First-principles data

Calculations on a neutral Al monovacancy (site 1 of 2) in Al$_2$Ta in Pnma (24-atom cell, Ta-rich) with HSE (remark: doubtful: it includes the strain energy of another functional's geometry) yield a formation energy of 1.77 eV.
With rVV10, we obtain for a sheet of InGa5Te4S2 in Cm (2 layers) a calculated band gap of 0.93 eV.